{"compound": "ordered MgAs0.5P3.5", "space_group": "P1", "method": "r²SCAN+rVV10", "remark": "doubtful: it includes the strain energy of another functional's geometry", "MgP4–MgAs4 mixing energy (P21/c endmembers as reference) [meV/atom]": 11.67}